Simulation summary

## monoclinic Sr$_3$Mg$_2$In$_9$ intermetallic [C2/m, No. 12]
HSE06 results
D(E) averaged from about 0.4 eV below to about 0.4 eV above E$_F$: 0.343 states/eV per atom

## tetragonal FePt$_2$Ni intermetallic [P4/mmm, No. 123], point defect Mn$_\text{Ni}$, sublattice concentration 1/8
PBEsol results
D(E) averaged from about 0.4 eV below to about 0.4 eV above E$_F$: 0.971 states/eV per atom
near-E$_F$ spin polarization: -44.19 %
net magnetic moment of the simulation cell (spin only): 39.69 Bohr magnetons
highest spin moment of any atom: 3.293 Bohr magnetons

## rhombohedral Ti$_2$W$_5$ intermetallic [R$\bar{3}$m, No. 166], point defect Ta$_\text{W}$ (next to 6 Ti and 8 W), 2.86% Ta substitution
r²SCAN results
D(E) averaged from about 0.4 eV below to about 0.4 eV above E$_F$: 0.838 states/eV per atom

## monoclinic Y$_6$N$_5$F [C2/m, No. 12]
r2SCAN+SOC results
D(E) averaged from about 0.4 eV below to about 0.4 eV above E$_F$: 0.204 states/eV per atom

## tetragonal SrCa$_8$Mg$_4$ intermetallic [I4/mmm, No. 139], point defect Ba$_\text{Ca}$ (12-fold site), 12.5% Ba substitution
rMS-RPBEl results
D(E) averaged from about 0.4 eV below to about 0.4 eV above E$_F$: 0.983 states/eV per atom

## tetragonal SrScSb (strontium scandium antimonide) [I4/mmm, No. 139], point defect Zr$_\text{Sc}$, sublattice concentration 1/10
r²SCAN results
D(E) averaged from about 0.4 eV below to about 0.4 eV above E$_F$: 0.981 states/eV per atom

## AuPd4Sn [Pm]
MS-PBEl results
D(E) averaged from about 0.4 eV below to about 0.4 eV above E$_F$: 0.506 states/eV per atom

## monoclinic Ca$_2$HfTaN$_4$ (calcium hafnium tantalum nitride) [P2/m, No. 10], point defect C$_\text{N}$ (next to 3 Ca, 2 Hf and 1 Ta), sublattice concentration 1/16
r²SCAN results
D(E) averaged from about 0.4 eV below to about 0.4 eV above E$_F$: 0.166 states/eV per atom

## trigonal Hf$_3$ZrBi$_2$P$_2$ (hafnium zirconium bismuth phosphide) [P3m1, No. 156], point defect Ta$_\text{Zr}$, sublattice concentration 1/4
PBEsol results
D(E) averaged from about 0.4 eV below to about 0.4 eV above E$_F$: 0.285 states/eV per atom

## monoclinic PdCuTe$_4$ (palladium copper telluride) [P2/m, No. 10]
vdW-DF3-opt2 results
D(E) averaged from about 0.4 eV below to about 0.4 eV above E$_F$: 0.535 states/eV per atom

## SrGaSi [P-6m2], In substituting for Ga, 1 in 8
HISS results
D(E) averaged from about 0.4 eV below to about 0.4 eV above E$_F$: 0.290 states/eV per atom

## cubic SrMgRh$_4$ intermetallic [F$\bar{4}$3m, No. 216]
r2SCAN+D3(BJ)-ATM results
D(E) averaged from about 0.4 eV below to about 0.4 eV above E$_F$: 0.990 states/eV per atom

## rhombohedral CoNi$_3$GeSi$_3$ [R3, No. 146], point defect Al$_\text{Ge}$, sublattice concentration 1/4
PBEsol results
D(E) averaged from about 0.4 eV below to about 0.4 eV above E$_F$: 0.345 states/eV per atom

## monoclinic Pt$_2$Se$_3$Te [Pm, No. 6], neutral point defect V$_\text{Pt}$ (next to 4 Se and 2 Te), supercell size: 24 atoms
rVV10 results
remark: doubtful: the cell, or its vacuum, may be too small for this result
D(E) averaged from about 0.4 eV below to about 0.4 eV above E$_F$: 0.407 states/eV per atom

## Ni2As [Fm-3m], Fe substituting for Ni, 1 in 16
LDA results
D(E) averaged from about 0.4 eV below to about 0.4 eV above E$_F$: 0.786 states/eV per atom
highest spin moment of any atom: 0.840 Bohr magnetons

## orthorhombic Mn$_2$CoB$_2$ (manganese cobalt boride) [Cmmm, No. 65]
PBEsol results
D(E) averaged from about 0.4 eV below to about 0.4 eV above E$_F$: 0.792 states/eV per atom
near-E$_F$ spin polarization: -0.12 %
Voigt–Reuss–Hill shear modulus: 155.6 GPa
Hill Young's modulus E$_H$: 382.0 GPa
highest spin moment of any atom: 1.732 Bohr magnetons
VRH Poisson's ratio: 0.228